Computed values

Compound & Space group & System & Theory & Remark & Result \\
\hline
aqueous-phase reaction of HF$_2$⁻ with SiH(SiH$_3$)$_2$-SiH$_3$ (Si cluster model) that breaks the Si-Si bond & - & no further explicit waters, etchant at 1 mol/L, direct path with no adduct & r2SCAN-D4/SMD//B3LYP-D4 & this method missed its lab check; B3LYP-D4 and ωB97M-V disagree, so the saddle may be misplaced; a lower path may exist; with so few waters the barrier may be far off & Gibbs energy of activation at 25 °C taken as the largest increase from the reactants or any preceding minimum 87.1 kJ/mol; lg(k/s⁻¹) per bond from Eyring theory at 25 °C and c(etchant) = 1 mol/L -2.5 \\
InGaZnO4 & - & recoiling O atom, layered, Ga/Zn-ordered structure, axes b < a < c, bonded to 2 Ga and 2 Zn, 182-atom cell at 0 K, kicked along [0.39 -1 -0.17], 62° from pointing at a bonded neighbour, on a line that passes 0.5 Å from the O atom 4.2 Å ahead, one trajectory after a recoil of 14.3 eV & HSE06 on r2SCAN geometries & not checked against measurements & E$_{stored}$ (relaxed defect configuration) 6.32 eV \\
TaN & Fm-3m & free-standing 0.65 nm diameter [111] nanowire, 24 atoms per repeat, as Ta12N12, 300 K, current along the wire & RPBE on rescaled r2SCAN geometries & not checked against measurements; partly reconstructed from the ideal cut; functionals differ widely on its moments; gapped, so only thermal carriers conduct and the value is very unsure & conductance in the ballistic limit 0.0183 G₀; Sharvin conductance per unit area 0.0042 ×10¹⁵ S/m²; ballistic conductance per area normalized to the bulk value 0.0025; CRTA conductivity divided by the bulk value at identical τ 0.0002 \\
InAlP2 (P-4m2) with Cd on 12.5% of the In sites (1.4×10²¹ cm⁻³) & - & ordered alloy, periodic array of neutral dopants, at the undoped r2SCAN lattice, site symmetry -42m & r²SCAN & not checked against measurements & average first-shell distance around cadmium 2.540 Å; deviation of the cadmium position from the ideal site 0.00 Å; mean bond distance between the atom to be replaced and its first neighbours in the perfect host crystal 2.538 Å \\
wurtzite GaN with Be on 12.5% of the cation sites and Hf on 12.5% of the cation sites & - & stress-free, one quasi-random Ga36Be6Hf6N48 cell, uniform polarization reversal through the layered hexagonal structure & r2SCAN+rVV10 & this method missed its lab check; real films switch at far lower fields & forward-switching intrinsic E$_c$, from the steepest gradient of the energy–polarization path 27.4 MV/cm; theoretical intrinsic coercivity from the steepest slope of the polarization-reversal path, backward 26.9 MV/cm \\
RuSi & Pm-3m & Ca on Si's site, rich limits set by the pure elements or spontaneous vacancies, ignoring other compounds & optB86b-vdW on r2SCAN geometries & not checked against measurements; may not be converged with the cell's size & solution energy of Ca under Ru-rich conditions, relative to bulk Ca 0.42 eV; solution energy of Ca under Si-rich conditions, relative to bulk Ca 1.03 eV \\
β-Si$_3$N$_4$(0001) with surface densities of 6.0 nm⁻² for NH$_2$ and 6.0 nm⁻² for NH & - & one impact of a neutral 25 eV Ar atom, incident along the normal, aimed at a point 0.1 Å from the highest Si atom, on a line that passes 0.52 Å from H 0.9 Å above the top and 0.98 Å from N at the top, slab at 0 K, depths below the host's highest atom, negative above it & r2SCAN molecular dynamics & one trajectory, not a mean & kinetic energy (KE) of the substrate atoms at a simulation time of 1.2 fs 0.00 eV; kinetic energy (KE) of the substrate atoms at a simulation time of 7.1 fs 0.00 eV; kinetic energy (KE) of the substrate atoms at a simulation time of 13 fs 0.03 eV; kinetic energy (KE) of the substrate atoms at a simulation time of 19 fs 0.97 eV; kinetic energy (KE) of the substrate atoms at a simulation time of 25.7 fs 4.83 eV; kinetic energy (KE) of the substrate atoms at a simulation time of 34 fs 8.32 eV \\
CH$_3$N(CH$_2$)CHC(CH$_2$)O(ads) on the mixed Ni–Si termination of NiSi(010) (unit cell edges b < a < c) & - & - & rev-vdW-DF2 & - & minimum adsorbate–surface C–Si distance 1.95 Å; minimum adsorbate–surface O–Si distance 1.71 Å; largest C-C bond length inside the adsorbate 1.48 Å; d_C–O of the adsorbed species 1.35 Å; longest C-N bond length in the adsorbate 1.45 Å \\
amorphous gallium zinc oxide with an atomic Ga:Zn ratio of 5:1 & - & Ga atom (bonded to 5 O; to 6 O without the defect; 2.39 Å from the defect) at interstitial H (charge -1; as a hydroxyl; nearest metals Zn at 2.3 Å, Ga at 2.3 Å, Ga at 2.4 Å, Ga at 2.7 Å and Ga at 3.0 Å) & LAK on r2SCAN geometries & such values missed their lab check; a learned potential made the glass; metals trap two of the electrons; includes a lasting rearrangement of the glass & gallium-71 quadrupolar coupling C_Q -16.8 MHz \\
bare TiN(100) surface & - & C atom (bonded to O and S, and to N of the surface) of intact adsorbed COS, coverage 0.86 per nm² & RPBE ΔSCF on r2SCAN+rVV10 geometries & its lab check passed, but had no case like this & C 1s core-level binding energy relative to E$_F$ (calibrated against one experimental peak) 286.76 eV \\
a-TiSi$_2$O$_6$ & - & one N2 molecule, at one cell's bottleneck, in a ring of 3 Ti, 3 Si and 6 O atoms, centred 2.08 Å from the nearest atom of the undisturbed glass, closest contact N to O 2.59 Å & r2SCAN on r2SCAN+rVV10 geometries & not checked against measurements; a learned potential made the glass & activation energy for permeation, from the gas phase to the top of the easiest path through the glass 1.42 eV; energy barrier for diffusion along the easiest path through the glass (highest point minus lowest-energy site) 1.49 eV \\
hexagonal La$_2$O$_3$ & P-3m1 & oxygen-zirconium pair (O$_{i}$–Zr$_{La}$), charge 0, spin 1/2, about Cs symmetry, nucleus: La with 7 O at 2.37 to 2.72 Å, 2.42 Å from the atom with the most spin & PBEsol on HSE06 geometries & this charge is never the stable one & Voronoi spin population of the atom 0.019 electrons \\
diffusion of the pair of substitutional S and a vacancy on Si sites along the coincidence interface of tetragonal WSi2(110) with Si-terminated 3C-SiC(111) & - & matched at 4:9 surface cells, rotated by 0.2°, SiC strained by -1.7% and -2.5% & PBEsol & the same calculation in r2SCAN missed its lab check; an idealized interface & E$_{seg}$ relative to the same defect in bulk WSi$_2$ (negative = bound) -1.15 eV \\
the product complex of the gas-phase protolysis Nb((CH3)3CN)(N(CH3)2)3 + N2H4 → Nb((CH3)3CN)(N(CH3)2)2(NH2NH) + HN(CH3)2 & - & singlet & PBE0-D3(BJ)//ωB97X-D3(BJ) & not checked against measurements & H(298 K) − ΣH(free reactants, 298 K) -56.2 kJ/mol \\
dissociation of adsorbed CH$_3$CH(CH$_3$)OH into CH$_3$CH(CH$_3$)O* and H* on Ru(0001) carrying 0.6 p-cymene per nm² & - & 1.59 nm² cell, cymene: p-cymene & harmonic transition-state theory on r2SCAN+rVV10//rev-vdW-DF2 & the same calculation in rev-vdW-DF2 missed its lab check on clean surfaces' barriers; any barrier to entering the layer is left out; may be too fast, as any rise to the separated fragments isn't counted & log10 of the reactive uptake coefficient at 300 °C, excluding site blocking by the layer -0.1 \\
α-phase Al$_2$O$_3$(0001) surface after hydroxylation, with an areal density of bridging OH of 15.3 nm⁻² & - & reaction O-H* + O-ZrCl3* → (O)2ZrCl2* + HCl (later ligand exchange; following O-H* + ZrCl4 → O-ZrCl3* + HCl; the grafted Zr is bonded to one O and two OH of the surface), 1.37 nm² cell & r2SCAN+rVV10 & other bonds change too; the saddle covers only part of the step & zero-point correction to the activation barrier -0.13 eV \\
amorphous phase of In-Ga-Zn-O with 2:3:1 cation stoichiometry & - & O atom (bonded to 3 In and 1 Zn; 3.15 Å from the defect) at an O vacancy holding one H (charge +1; as H on metal; the missing O was bonded to 2 In and 2 Ga; nearest metals In at 2.1 Å, Ga at 2.2 Å, Ga at 2.4 Å, In at 2.5 Å and Zn at 2.9 Å) & r²SCAN & not checked against measurements; a learned potential made the glass; without the cell's charged background, about 0.2 eV higher per unit of positive charge; with the core hole its sign may differ & initial-state O 1s core-level shift (CLS) from the mean O binding energy in the defect-free film 0.44 eV; initial-state O 1s core-level shift (CLS) from the same atom's binding energy in the pristine structure -0.05 eV \\
trigonal Ni$_2$Al$_3$ & P-3m1 & Cl$_{i}$ migration & r2SCAN+rVV10 on rescaled r2SCAN geometries & not checked against measurements; the lowest interstitial has a host atom off its site, which may take a high barrier to reach; in the undisturbed crystal it would dissolve less, bind to vacancies much more strongly and perhaps move faster; the barrier for three-dimensional diffusion is at rougher settings; one hop wasn't confirmed by a DFT saddle, so a barrier may be higher; reaching this path from the most stable site may cost more & 3D migration energy barrier E$_m$ without zero-point correction 3.32 eV; 3D diffusion barrier with r2SCAN zero-point correction 3.30 eV \\
reaction Hf(N(CH3)2)3(NH2)* + H* → Hf(N(CH3)2)2(NH2)* + HN(CH3)2* on Hf/N-terminated HfN(100) & - & - & rev-vdW-DF2 & this method puts whole depositions too far uphill & energy change of the surface reaction, each species adsorbed on its own 1.11 eV \\
(101)-oriented α-cristobalite SiO$_2$ with 4.9 single surface silanol groups per square nanometer & - & etch step (*NH)SiF2(CH3) + HF(g) → *NH2 + SiF3(CH3)(g) (HF breaking the last Si-N back bond), 1.63 nm² cell & HSE06-D3(BJ)//r2SCAN+rVV10 with a ωB97M-V cluster correction & not checked against measurements & energy of adsorption before reaction (negative = favourable) -0.43 eV; reaction energy ΔE$_r$ (free reactants → free products) -0.48 eV; final-state energy relative to the separated reactants (products still adsorbed) -0.99 eV; energy required to desorb the volatile reaction product 0.51 eV \\
shorted metal/AlN/metal structure ((0001)-oriented wurtzite film, Ru(0001) electrodes) & - & 8 cation planes thick, hcp Ru strained to fit the film, abrupt single-domain model, with 2/3 N added for each outermost cation at its top interface, polarized away from the top interface & LDA on r2SCAN+rVV10 geometries & the same calculation in HSE06 missed its lab check & electron barrier height for polarization directed away from the interface 1.49 eV; electron injection barrier at the electrode to which the polarization points 2.74 eV; hole injection barrier at the electrode from which the polarization points away 2.86 eV; hole Schottky barrier height with polarization pointing toward the interface 1.61 eV \\
(-111)-oriented monoclinic ZrO$_2$ after surface hydroxylation (4.5 × 10¹⁴ OH/cm² in bridging sites) & - & C atom (bonded to 2 O and C) of intact adsorbed tBuCOOH, coverage 0.75 per nm² & r2SCAN on r2SCAN+rVV10 geometries & at best metastable, as a reacted form is lower & Q$_{Bader}$ of C (ground state) 1.60 e \\
Si₂Ge≡Ge• centre near the SiO$_2$/relaxed Si$_{0.75}$Ge$_{0.25}$(001) interface & - & 0.9 Å into the Si0.75Ge0.25 from interface 1, total charge 0, reaction: Ge-H → bare Ge + H in a nearby bond & HISS & one path at one site in one model; more than one step, with one saddle converged; the same calculation in HSE06 missed its lab check & forward energy barrier 2.46 eV \\
fluorinated bixbyite Y$_2$O$_3$(111) with 3.1 F/nm² & - & ligand transfer F* + TiCl4 → Cl* + TiFCl3, which hands Cl to a top Y atom (originally bonded to 3 O and 3 F), 1.94 nm² cell & r2SCAN+rVV10 & the saddle covers only part of the step & transition-state Bader charge of the reacting F atom -0.83 e; transition-state Bader charge of the reacting Ti atom 2.15 e; transition-state Bader charge of the reacting Cl atom -0.67 e \\